- TaMo2Ga2B4 (010) (Immm): r2SCAN surface energy 1.38 J/m²
- titanium(III) oxide (Ti2O3) (Immm), start: HSE06: spin-polarised G0W0@HSE06 margin from the conduction edge up to the lowest empty d level by G0W0 from HSE06 0.00 eV
- CsPt4Al4 (I422): r2SCAN formation energy -0.75 eV per atom
- lithium iron(III) oxide (LiFeO2) (C2/m): HSE06 largest atomic moment 4.04 μB, magnetisation 1.58 T; vs observed: LiFeO2 (tetragonal, I41/amd): ordered moment 4.5 μB (for Fe, 77 K)
- KBaPdTaO6 (R3m), neutral oxygen vacancy (VO), O-rich: r2SCAN+rVV10 formation energy 2.17 eV
- KPb2BiSe4 (C2/m): r2SCAN+rVV10 magnetic moment 0.00 μB per atom
- PbYIO6 (P-31c): r2SCAN+rVV10 formation energy -1.61 eV per atom
- β-tungsten diphosphide: r2SCANh magnetic moment 0.00 μB per atom
- FeCo (Fd-3m): r2SCAN formation energy -0.10 eV per atom
- Cs5AsS4F2 (Amm2): r2SCAN electronic permittivity by r2SCAN 2.85
- Th2GeAs (R-3m): r2SCAN density 9.13 g/cm³, energy above competing phases 0 meV/atom, cohesive energy 5.94 eV/atom, states at Fermi level 0.44 per eV per atom
- BaIn2Te2 (Pmm2): r2SCAN+rVV10 formation energy -0.91 eV per atom
- Sr3Te2S (P-3m1): HSE06 calculated band gap 2.40 eV
- KNaBa4Ir2O12 (P-1): r2SCAN largest atomic moment 0.73 μB, magnetisation 0.00 T, lead of parallel spins over the best other order -11 meV per magnetic atom
- Rb6BaCa4Zr3O14 (C2): an optimally tuned hybrid with spin-orbit coupling calculated band gap 5.63 eV
- TlCaAl3Si5O16 (P-1): r2SCAN+rVV10 calculated band gap 4.72 eV